hexagonal niobium diboride [P6/mmm, hexagonal], vacancy-mediated Ta diffusion, on Nb's site, paired with a vacancy of Nb | DFT-r2SCAN (remark: not checked against measurements; the ideal crystal is unstable in this method) | solute-vacancy binding energy (positive if they attract): 0.06 eV